LDA gives Cs2AgYF6 in P4/mmm (P4/mmm atomic arrangement with 67% mixed pairs) an energy relative to the Fm-3m ordering of 31.35 meV per atom.

r2SCAN+D4+SOC predicts that MgSr2TeO6 in P4/mmm (P4/mmm atomic arrangement with 67% mixed pairs) has an energy relative to the Fm-3m ordering of 140.8 meV per atom.